Calculated properties

compound, case, method, remark, result
reaction CH3C(O)OOH + Si(SiH3)3(OSiH3) → CH3COOH + Si(SiH3)2(OSiH3)2 in aqueous solution, "in pure water, 1 M undissociated molecules, continuum solvation only", PBE0-D3(BJ)/SMD//B3LYP-D4, checked against only a few measurements, Gibbs energy of reaction at 25 °C -490.6 kJ/mol
gaseous SiMe2(OMe)2, name: dimethoxydimethylsilane, ωB97M-V without VV10//ωB97X-D3(BJ), not checked against measurements, mean static electronic polarizability 12.3 Å³